Simulation summary

PBEsol gives the complex formed by arsenic on a lattice site and the fluorine interstitial (As_Ge–F_i) in α-Ge (at the measured lattice, charge 0, C3v symmetry) (remark: the cell may be too small) a minimum F-Ge bond distance at the defect in the 64-site cell with one k-point of 2.034 angstrom.